- V7Mo2 in C2/m, (100) surface, 4.5 Å film: r2SCAN E_vac − E_F 3.64 eV
- Cs4HF3 in #221, V_Cs (q = 0) center (next to 6 F), 32-atom cell: LDA (remark: doubtful) cell spin magnetic moment 0.000 Bohr magnetons, maximum site-projected spin moment 0.000 Bohr magnetons
- Hg4Zn3Cd3S6Te4 in #8: r2SCAN Cd–neighbour distance averaged over the 4 closest atoms 2.662 Å, Zn–neighbour distance averaged over the 4 closest atoms 2.492 Å
- Hf2NiAsP(10-10) surface in #194, 9.8 Å film: r2SCAN mean nearest-neighbour distance 2.431 Å, film thickness t from the outermost nuclear positions 8.394 Å, minimum interatomic distance 2.098 Å